Computed values

Formula; System; Functional; Remark; Share of the named motion in the band [%]
hydroxylated m-HfO2(-111) with 2.3 terminal and 2.3 bridging OH groups per nm²; band of the wag of CH2 bonded to two C (one mode per cell) at the reacting site after the step O-H* + Si(nPr)Cl3 → O-Si(nPr)Cl2* + HCl, A_cell = 1.3 nm²; r2SCAN+rVV10; the product may have lower forms; 66